Calculations on 1T-NbS2 (-1.2% uniaxial strain along [1-100]) with r2SCAN+D3(BJ) yield a volume of 19.0 Å³ per atom.